Computed values

α-Al2O3, Bi on Al's site, charge +1, spin 1/2, about C3 symmetry | HSE06 hybrid DFT | sum of Al atomic spin populations: -0.01 electrons | sum of Bi atomic spin populations: 0.25 electrons | sum of O atomic spin populations: 0.76 electrons